DFT results

a collision-limit estimate on CCSD(T)//PBE0-D3(BJ) run on gas-phase reaction Bi(iPr)Cl2 → BiCl2 + iPr (remark: not checked against measurements) finished: log10 of the upper limit to the high-pressure-limit rate constant (s⁻¹) at 200 °C = -2.5, log10 of the upper limit to the high-pressure-limit rate constant (s⁻¹) at 300 °C = 1.3, log10 of the upper limit to the high-pressure-limit rate constant (s⁻¹) at 400 °C = 4.0
a collision-limit estimate on PBE0-D3(BJ) run on gas-phase reaction Hf(SiH3)Cl3 → Hf(SiH3)Cl2 + Cl (remark: not checked against measurements) finished: log10 of the upper limit to the high-pressure-limit rate constant (s⁻¹) at 200 °C = -39.5, log10 of the upper limit to the high-pressure-limit rate constant (s⁻¹) at 300 °C = -29.5, log10 of the upper limit to the high-pressure-limit rate constant (s⁻¹) at 400 °C = -22.5
a collision-limit estimate on CCSD(T)//PBE0-D3(BJ) run on gas-phase reaction [CdCl2]2 → 2 CdCl2 (remark: not checked against measurements) finished: log10 of the upper limit to the high-pressure-limit rate constant (s⁻¹) at 200 °C = 6.3, log10 of the upper limit to the high-pressure-limit rate constant (s⁻¹) at 300 °C = 8.1, log10 of the upper limit to the high-pressure-limit rate constant (s⁻¹) at 400 °C = 9.3
a collision-limit estimate on r²SCAN-D4//PBE0-D3(BJ) run on gas-phase reaction LaCl2(OSiMe3) → LaCl2 + OSiMe3 (remark: not checked against measurements) finished: log10 of the upper limit to the high-pressure-limit rate constant (s⁻¹) at 200 °C = -40.8, log10 of the upper limit to the high-pressure-limit rate constant (s⁻¹) at 300 °C = -30.3, log10 of the upper limit to the high-pressure-limit rate constant (s⁻¹) at 400 °C = -23.0
a collision-limit estimate on ωB97M-V//PBE0-D3(BJ) run on gas-phase reaction GaHI2 → GaHI + I (remark: not checked against measurements) finished: log10 of the upper limit to the high-pressure-limit rate constant (s⁻¹) at 200 °C = -14.2, log10 of the upper limit to the high-pressure-limit rate constant (s⁻¹) at 300 °C = -8.8, log10 of the upper limit to the high-pressure-limit rate constant (s⁻¹) at 400 °C = -5.0
a collision-limit estimate on r²SCAN-D4//PBE0-D3(BJ) run on gas-phase reaction [AlH2I]2 → 2 AlH2I (remark: not checked against measurements) finished: log10 of the upper limit to the high-pressure-limit rate constant (s⁻¹) at 200 °C = 3.5, log10 of the upper limit to the high-pressure-limit rate constant (s⁻¹) at 300 °C = 6.2, log10 of the upper limit to the high-pressure-limit rate constant (s⁻¹) at 400 °C = 8.0
a collision-limit estimate on CCSD(T)//PBE0-D3(BJ) run on the gas-phase reaction Ru(CO)4(PH3) → Ru(CO)4 + PH3 (remark: not checked against measurements) finished: log10 of the upper limit to the high-pressure-limit rate constant (s⁻¹) at 200 °C = 4.4, log10 of the upper limit to the high-pressure-limit rate constant (s⁻¹) at 300 °C = 6.7, log10 of the upper limit to the high-pressure-limit rate constant (s⁻¹) at 400 °C = 8.3
a collision-limit estimate on CCSD(T)//PBE0-D3(BJ) run on the gas-phase reaction ScMe3 → ScMe2 + Me (remark: not checked against measurements) finished: log10 of the upper limit to the high-pressure-limit rate constant (s⁻¹) at 200 °C = -15.7, log10 of the upper limit to the high-pressure-limit rate constant (s⁻¹) at 300 °C = -10.0, log10 of the upper limit to the high-pressure-limit rate constant (s⁻¹) at 400 °C = -6.1
a collision-limit estimate on ωB97M-V//PBE0-D3(BJ) run on the gas-phase reaction PH2Cl → PH2 + Cl (remark: not checked against measurements) finished: log10 of the upper limit to the high-pressure-limit rate constant (s⁻¹) at 200 °C = -20.4, log10 of the upper limit to the high-pressure-limit rate constant (s⁻¹) at 300 °C = -14.0, log10 of the upper limit to the high-pressure-limit rate constant (s⁻¹) at 400 °C = -9.5
a collision-limit estimate on ωB97M-V//PBE0-D3(BJ) run on gas-phase reaction V(NHtBu)4 → V(NHtBu)3 + NHtBu (remark: not checked against measurements) finished: log10 of the upper limit to the high-pressure-limit rate constant (s⁻¹) at 200 °C = -11.4, log10 of the upper limit to the high-pressure-limit rate constant (s⁻¹) at 300 °C = -5.7, log10 of the upper limit to the high-pressure-limit rate constant (s⁻¹) at 400 °C = -1.7
a collision-limit estimate on ωB97M-V//PBE0-D3(BJ) run on gas-phase reaction [Ca(OMe)2]2 → 2 Ca(OMe)2 (remark: not checked against measurements) finished: log10 of the upper limit to the high-pressure-limit rate constant (s⁻¹) at 200 °C = -8.4, log10 of the upper limit to the high-pressure-limit rate constant (s⁻¹) at 300 °C = -3.8, log10 of the upper limit to the high-pressure-limit rate constant (s⁻¹) at 400 °C = -0.6
a collision-limit estimate on r²SCAN-D4//PBE0-D3(BJ) run on gas-phase reaction SnCl2(NMe2)2 → SnCl2(NMe2) + NMe2 (remark: not checked against measurements) finished: log10 of the upper limit to the high-pressure-limit rate constant (s⁻¹) at 200 °C = 1.8, log10 of the upper limit to the high-pressure-limit rate constant (s⁻¹) at 300 °C = 5.1, log10 of the upper limit to the high-pressure-limit rate constant (s⁻¹) at 400 °C = 7.4
a collision-limit estimate on CCSD(T)//PBE0-D3(BJ) run on the gas-phase reaction Cd(OEt)2 → Cd(OEt) + OEt (remark: not checked against measurements) finished: log10 of the upper limit to the high-pressure-limit rate constant (s⁻¹) at 200 °C = -11.9, log10 of the upper limit to the high-pressure-limit rate constant (s⁻¹) at 300 °C = -6.2, log10 of the upper limit to the high-pressure-limit rate constant (s⁻¹) at 400 °C = -2.3
a collision-limit estimate on CCSD(T)//PBE0-D3(BJ) run on the gas-phase reaction WO2(NH2)2 → WO2(NH2) + NH2 (remark: not checked against measurements) finished: log10 of the upper limit to the high-pressure-limit rate constant (s⁻¹) at 200 °C = -26.4, log10 of the upper limit to the high-pressure-limit rate constant (s⁻¹) at 300 °C = -18.6, log10 of the upper limit to the high-pressure-limit rate constant (s⁻¹) at 400 °C = -13.1
a collision-limit estimate on CCSD(T)//PBE0-D3(BJ) run on gas-phase reaction SnH2(C2H4) → SnH2 + C2H4 (remark: not checked against measurements) finished: log10 of the upper limit to the high-pressure-limit rate constant (s⁻¹) at 200 °C = 11.3, log10 of the upper limit to the high-pressure-limit rate constant (s⁻¹) at 300 °C = 12.2, log10 of the upper limit to the high-pressure-limit rate constant (s⁻¹) at 400 °C = 12.8
a collision-limit estimate on r²SCAN-D4//PBE0-D3(BJ) run on gas-phase reaction [Zr(NHMe)4]2 → 2 Zr(NHMe)4 (remark: not checked against measurements) finished: log10 of the upper limit to the high-pressure-limit rate constant (s⁻¹) at 200 °C = 6.7, log10 of the upper limit to the high-pressure-limit rate constant (s⁻¹) at 300 °C = 9.3, log10 of the upper limit to the high-pressure-limit rate constant (s⁻¹) at 400 °C = 11.2
a collision-limit estimate on r²SCAN-D4//PBE0-D3(BJ) run on gas-phase reaction AlEt3(NMe3) → AlEt3 + NMe3 (remark: not checked against measurements) finished: log10 of the upper limit to the high-pressure-limit rate constant (s⁻¹) at 200 °C = 6.9, log10 of the upper limit to the high-pressure-limit rate constant (s⁻¹) at 300 °C = 9.0, log10 of the upper limit to the high-pressure-limit rate constant (s⁻¹) at 400 °C = 10.5
a collision-limit estimate on r²SCAN-D4//PBE0-D3(BJ) run on gas-phase reaction Ta(O)Me3 → Ta(O)Me2 + Me (remark: not checked against measurements) finished: log10 of the upper limit to the high-pressure-limit rate constant (s⁻¹) at 200 °C = -17.2, log10 of the upper limit to the high-pressure-limit rate constant (s⁻¹) at 300 °C = -11.0, log10 of the upper limit to the high-pressure-limit rate constant (s⁻¹) at 400 °C = -6.6
a collision-limit estimate on PBE0-D3(BJ) run on gas-phase reaction Cu(acac)(PEt3) → Cu(acac) + PEt3, acac: acetylacetonato (remark: not checked against measurements) finished: log10 of the upper limit to the high-pressure-limit rate constant (s⁻¹) at 200 °C = -2.6, log10 of the upper limit to the high-pressure-limit rate constant (s⁻¹) at 300 °C = 1.1, log10 of the upper limit to the high-pressure-limit rate constant (s⁻¹) at 400 °C = 3.7
a collision-limit estimate on ωB97M-V//PBE0-D3(BJ) run on gas-phase reaction AlMe2(CH2Ph) → AlMe2 + CH2Ph (remark: not checked against measurements) finished: log10 of the upper limit to the high-pressure-limit rate constant (s⁻¹) at 200 °C = -14.7, log10 of the upper limit to the high-pressure-limit rate constant (s⁻¹) at 300 °C = -8.8, log10 of the upper limit to the high-pressure-limit rate constant (s⁻¹) at 400 °C = -4.6
a collision-limit estimate on ωB97M(2)//PBE0-D3(BJ) run on the gas-phase reaction RhCp(cod) → Rh(cod) + Cp, cod: 1,5-cyclooctadiene (remark: not checked against measurements; far from the other functionals) finished: log10 of the upper limit to the high-pressure-limit rate constant (s⁻¹) at 200 °C = -27.5, log10 of the upper limit to the high-pressure-limit rate constant (s⁻¹) at 300 °C = -19.1, log10 of the upper limit to the high-pressure-limit rate constant (s⁻¹) at 400 °C = -13.2
a collision-limit estimate on ωB97M-V//PBE0-D3(BJ) run on gas-phase reaction TiCl3(hfac) → TiCl3 + hfac, hfac: hexafluoroacetylacetonato (remark: not checked against measurements; unsure, as CCSD(T) disagrees) finished: log10 of the upper limit to the high-pressure-limit rate constant (s⁻¹) at 200 °C = -16.5, log10 of the upper limit to the high-pressure-limit rate constant (s⁻¹) at 300 °C = -9.9, log10 of the upper limit to the high-pressure-limit rate constant (s⁻¹) at 400 °C = -5.4
a collision-limit estimate on ωB97M(2)//PBE0-D3(BJ) run on gas-phase reaction VF → V + F (remark: not checked against measurements; a ground state's spin is unsure) finished: log10 of the upper limit to the high-pressure-limit rate constant (s⁻¹) at 200 °C = -44.4, log10 of the upper limit to the high-pressure-limit rate constant (s⁻¹) at 300 °C = -34.0, log10 of the upper limit to the high-pressure-limit rate constant (s⁻¹) at 400 °C = -26.6
a collision-limit estimate on ωB97M-V//PBE0-D3(BJ) run on the gas-phase reaction Co(dmp)3 → Co(dmp)2 + dmp, dmp: 3-dimethylaminopropyl (remark: not checked against measurements; a ground state's spin is unsure) finished: log10 of the upper limit to the high-pressure-limit rate constant (s⁻¹) at 200 °C = 9.5, log10 of the upper limit to the high-pressure-limit rate constant (s⁻¹) at 300 °C = 11.7
a collision-limit estimate on CCSD(T)//PBE0-D3(BJ) run on the gas-phase reaction Pt(allyl)2 → Pt(allyl) + allyl (remark: not checked against measurements; the program warned about an electronic state) finished: log10 of the upper limit to the high-pressure-limit rate constant (s⁻¹) at 200 °C = -22.9, log10 of the upper limit to the high-pressure-limit rate constant (s⁻¹) at 300 °C = -15.2, log10 of the upper limit to the high-pressure-limit rate constant (s⁻¹) at 400 °C = -9.9
a collision-limit estimate on CCSD(T)//PBE0-D3(BJ) run on gas-phase reaction ZrCl2(NMe2)2 → ZrCl(NMe2)2 + Cl (remark: not checked against measurements) finished: log10 of the upper limit to the high-pressure-limit rate constant (s⁻¹) at 200 °C = -38.6, log10 of the upper limit to the high-pressure-limit rate constant (s⁻¹) at 300 °C = -29.0, log10 of the upper limit to the high-pressure-limit rate constant (s⁻¹) at 400 °C = -22.2
a collision-limit estimate on ωB97M(2)//PBE0-D3(BJ) run on gas-phase reaction NbF → Nb + F (remark: not checked against measurements; spin-orbit coupling is treated only roughly) finished: log10 of the upper limit to the high-pressure-limit rate constant (s⁻¹) at 200 °C = -47.7, log10 of the upper limit to the high-pressure-limit rate constant (s⁻¹) at 300 °C = -36.8, log10 of the upper limit to the high-pressure-limit rate constant (s⁻¹) at 400 °C = -29.0
a collision-limit estimate on r²SCAN-D4//PBE0-D3(BJ) run on the gas-phase reaction [Ti(NH2)4]2 → 2 Ti(NH2)4 (remark: not checked against measurements) finished: log10 of the upper limit to the high-pressure-limit rate constant (s⁻¹) at 200 °C = 10.7, log10 of the upper limit to the high-pressure-limit rate constant (s⁻¹) at 300 °C = 12.6
a collision-limit estimate on ωB97M-V//PBE0-D3(BJ) run on gas-phase reaction LiCp → Li + Cp (remark: not checked against measurements) finished: log10 of the upper limit to the high-pressure-limit rate constant (s⁻¹) at 200 °C = -22.2, log10 of the upper limit to the high-pressure-limit rate constant (s⁻¹) at 300 °C = -15.2, log10 of the upper limit to the high-pressure-limit rate constant (s⁻¹) at 400 °C = -10.3
a collision-limit estimate on PBE0-D3(BJ) run on gas-phase reaction [Zn(SMe)2]2 → 2 Zn(SMe)2 (remark: not checked against measurements) finished: log10 of the upper limit to the high-pressure-limit rate constant (s⁻¹) at 200 °C = 3.9, log10 of the upper limit to the high-pressure-limit rate constant (s⁻¹) at 300 °C = 6.5, log10 of the upper limit to the high-pressure-limit rate constant (s⁻¹) at 400 °C = 8.4
a collision-limit estimate on CCSD(T)//PBE0-D3(BJ) run on the gas-phase reaction SeMe(OiPr) → SeMe + OiPr (remark: not checked against measurements) finished: log10 of the upper limit to the high-pressure-limit rate constant (s⁻¹) at 200 °C = -7.0, log10 of the upper limit to the high-pressure-limit rate constant (s⁻¹) at 300 °C = -2.6, log10 of the upper limit to the high-pressure-limit rate constant (s⁻¹) at 400 °C = 0.6
a collision-limit estimate on r²SCAN-D4//PBE0-D3(BJ) run on the gas-phase reaction LaCl3(NH3) → LaCl3 + NH3 (remark: not checked against measurements) finished: log10 of the upper limit to the high-pressure-limit rate constant (s⁻¹) at 200 °C = 4.8, log10 of the upper limit to the high-pressure-limit rate constant (s⁻¹) at 300 °C = 7.0, log10 of the upper limit to the high-pressure-limit rate constant (s⁻¹) at 400 °C = 8.5